First-principles data

Crystal, Symmetry, expt., Functional, Result
Nb2BN, Cmcm, "density = 7.85 g/cm³ (orthorhombic, powder, X-ray density, nitrogen-deficient Nb2BN(1-x), X-ray diffraction)", r²SCAN, density 7.92 g/cm³; energy relative to competing phases 33 meV/atom; cohesive energy 7.02 eV atom⁻¹; total DOS at the Fermi energy 0.26 per eV per atom
tetragonal YbCu₂Al₂, "I4/mmm, No. 139", -, r²SCAN, density 6.89 g/cm³; energy relative to competing phases 35 meV/atom; cohesive energy 3.77 eV atom⁻¹; total DOS at the Fermi energy 0.79 per eV per atom
orthorhombic Y₃Co₃Ga₈, "Immm, No. 71", -, r²SCAN, density 6.97 g/cm³; energy relative to competing phases 45 meV/atom; cohesive energy 4.03 eV atom⁻¹; total DOS at the Fermi energy 0.33 per eV per atom
tetragonal lead bromochloride, "P4/nmm, No. 129", -, r2SCAN+rVV10, density 5.88 g/cm³; energy relative to competing phases 67 meV/atom; cohesive energy 3.18 eV atom⁻¹
triclinic GaB₂F₇, "P1, No. 1", -, r2SCAN+D4, density 2.75 g/cm³
TmHg3, P63/mmc, -, r²SCAN, density 14.10 g/cm³; energy relative to competing phases -38 meV/atom; total DOS at the Fermi energy 0.47 per eV per atom
orthorhombic Sr₂OBr₂, "Ibam, No. 72", -, r2SCAN+rVV10, density 4.33 g/cm³; energy relative to competing phases 17 meV/atom; cohesive energy 4.64 eV atom⁻¹
Rb2WSe4, Pnma, -, r2SCAN+rVV10, density 4.83 g/cm³; energy relative to competing phases -80 meV/atom; cohesive energy 3.96 eV atom⁻¹
rhombohedral RBBF, "R32, No. 155", -, r²SCAN, density 2.96 g/cm³; energy relative to competing phases -31 meV/atom; cohesive energy 5.80 eV atom⁻¹
Ca2FeN2, C2/m, -, r²SCAN, density 3.49 g/cm³; energy relative to competing phases -27 meV/atom; cohesive energy 4.58 eV atom⁻¹
rhombohedral (H₃O)GeCl₃, "R3, No. 146", -, r2SCAN+D4, density 1.99 g/cm³; energy relative to competing phases 27 meV/atom
rhombohedral La₂FeAlO₆, "R3̄, No. 148", -, r2SCAN+U, density 6.55 g/cm³; energy relative to competing phases 21 meV/atom